Computed values

According to HSE06-D3(BJ)//r2SCAN+rVV10, the reaction O-Hf(C5H5)2Me* + H2O → O-Hf(C5H5)2(OH)* + CH4 (co-reactant's ligand exchange; following O-H* + HfCp2Me2 → O-Hf(C5H5)2Me* + CH4; the grafted Hf is bonded to one O of the surface) on α-cristobalite SiO₂(101) with single silanols (one OH per surface Si) at 4.9 per nm² (periodic surface cell, 1.63 nm²) (remark: r2SCAN+rVV10 missed its lab check on barriers; the saddle may be that of another motion) has an activation energy with respect to the adsorbed reactant of 1.14 eV, an apparent barrier referenced to separated reactants of 0.47 eV and an energy barrier of the reverse surface reaction, from adsorbed products of 2.36 eV. According to HSE06-D3(BJ)//r2SCAN+rVV10 with a ωB97M-V cluster correction, the etch step (*Ge)SiH2(OH) + HF(g) → *GeH + SiH2F(OH)(g) (HF breaking the last Si-Ge back bond) on hydrogen-terminated germanium (111) with one Ge-H bond per top-layer atom (supercell cross-section 1.25 nm²) (remark: r2SCAN+rVV10 missed its lab check on barriers) has a reaction barrier measured from the adsorbed initial state of 1.68 eV, a ΔE‡ measured from the separated reactants of 1.30 eV and a backward activation energy E_a,b (adsorbed products as reference) of 2.62 eV. According to HSE06-D3(BJ)//r2SCAN+rVV10 with a ωB97M-V cluster correction, the reaction Si-H* + MnCp2 → Si-Mn(C5H5)* + CpH (ligand exchange on a hydrogen-ended surface) on Si(100)-(2×1)-H with singly H-terminated dimer atoms (periodic surface cell, 1.18 nm²) (remark: not checked against measurements; a higher saddle may lie on the way; a spin crossing wasn't calculated; its electronic state is in doubt; the path was followed in a higher electronic state; the saddle covers only a later part of the step) has an activation energy with respect to the adsorbed reactant of 1.85 eV and an energetic span of the reaction path, desorption included (largest rise from any state to a later one) of 1.85 eV.